Computed values

| Formula | Space group | Functional | Result |
|---|---|---|---|
| barium orthoborate | No. 167 | r²SCAN+rVV10 | mean mass of the heavier carrier 13.96 mₑ; ratio of the heavier carrier's mean mass to the lighter one's 15.62 |
| indium monoselenide | No. 12 | r²SCAN+rVV10 | mean mass of the heavier carrier 0.78 mₑ |
| Al$_{2}$Ga$_{2}$SbAs$_{3}$ | No. 42 | r²SCAN+rVV10 | mean mass of the heavier carrier 0.41 mₑ |
| GaSi$_{2}$P | No. 25 | r2SCAN | mean mass of the heavier carrier 0.39 mₑ |
| PbIn2Se4 | Cccm | r²SCAN+rVV10 | mean mass of the heavier carrier 1.03 mₑ |
| Cd4AsSe2Cl | Pm | r²SCAN+rVV10 | mean mass of the heavier carrier 0.45 mₑ |
| Zn2GeSiAs4 | C2 | r²SCAN+rVV10 | mean mass of the heavier carrier 0.32 mₑ |
| ZnGeSbP | No. 9 | r²SCAN+rVV10 | mean mass of the heavier carrier 0.27 mₑ |
| LuScB$_{2}$O$_{6}$ | No. 14 | r2SCAN | mean mass of the heavier carrier 2.57 mₑ; ratio of the heavier carrier's mean mass to the lighter one's 1.34 |
| Zn$_{2}$CaP$_{2}$ | No. 164 | r2SCAN | mean mass of the heavier carrier 0.38 mₑ |
| stannite copper zinc silicon selenide | - | r2SCAN | mean mass of the heavier carrier 0.72 mₑ |
| elpasolite cesium sodium scandium chloride | - | r²SCAN+rVV10 | mean mass of the heavier carrier 4.09 mₑ; ratio of the heavier carrier's mean mass to the lighter one's 1.75 |